Calculations on the a-Ti0.33(Si,Ge)0.67/Si0.5Ge0.5 junction (sample 2) with one Ge atom of the amorphous film (site 9, next to 7 Ti and 1 Si) replaced by B with r2SCAN (VASP, relaxed) yield an energy of segregation from the bulk of 0.183 eV, an electron injection barrier shift of -0.00256 eV and an excess volume introduced by the dopant of -6.42 Å^3.
With r2SCAN (VASP, relaxed), we obtain for substitutional S on Si site 4 of plane 2, with 4 Si nearest neighbors, in sample 4 of an amorphous Ti0.33Si0.67 contact to Si an energy of segregation from the bulk of -1.47 eV, an electron injection barrier shift of -0.604 eV and an excess volume introduced by the dopant of -1.89 Å^3.
With PET-MAD (a learned potential, unrelaxed), we obtain for Sb for Si in plane 2 (site 1, with 4 Si as neighbours) at a contact of amorphous Ti0.50Si0.50 on Si, sample 14 an energy of segregation from the bulk of -0.098 eV.
Calculations on As for Si in the film (site 8, with 7 Ti and 1 Si as neighbours) at a contact of amorphous Ti0.50Si0.50 on Si, sample 1 with r2SCAN (VASP, relaxed) yield an energy of segregation from the bulk of -1.16 eV, an electron injection barrier shift of 0.00882 eV and an excess volume introduced by the dopant of 2.35 Å^3.
With PET-MAD (a learned potential, unrelaxed), we obtain for Se-doped a-Ti0.50(Si,Ge)0.50/Si0.5Ge0.5 contact sample 6 (dopant on Si site 3, layer 1, coordination: 4 Ti + 2 Si) an energy of segregation from the bulk of -2.43 eV.
Calculations on Sn_Si in the film at the a-Ti0.33Si0.67/Si interface (sample 3, site 1, neighbors: 4 Si) with HSE06 with spin–orbit coupling yield an energy of segregation from the bulk of -0.265 eV and an electron injection barrier shift of 0.0425 eV.
Calculations on substitutional In on Si site 4 of plane 3, with 4 Si nearest neighbors, in sample 1 of an amorphous Ti0.62Si0.38 contact to Si with PET-MAD (a learned potential, unrelaxed) yield an energy of segregation from the bulk of -0.434 eV.
With HSE06 with spin–orbit coupling (our DFT code), we obtain for wide sample 4 of the junction between Si0.5Ge0.5 and amorphous Ti0.50(Si,Ge)0.50 with Sb in place of Si in atomic plane 1 (site 5, coordination 4 Ti + 2 Si) an energy of segregation from the bulk of -0.724 eV and an electron injection barrier shift of -0.0145 eV.